Simulation summary

| compound | system | method | remark | ΔEB(Zn 1s, initial state) with respect to the pristine-film Zn average [eV] | initial-state ΔBE(Zn 1s) vs. the same atom without the defect [eV] |
|---|---|---|---|---|---|
| glassy InGaZnO4 | Zn atom (neighbours O at 1.85, 1.93, 2.00 and 2.11 Å; nearest metal Ga at 2.74 Å; 2.32 Å from the defect) at interstitial H (charge +1; as a hydroxyl; nearest metals Zn at 2.3 Å, In at 2.5 Å, In at 2.6 Å, Ga at 2.8 Å and Zn at 3.0 Å) | DFT-r2SCAN | not checked against measurements; a learned potential made the glass; without the cell's charged background, about 0.2 eV higher per unit of positive charge; with the core hole its sign may differ | 0.19 | 0.47 |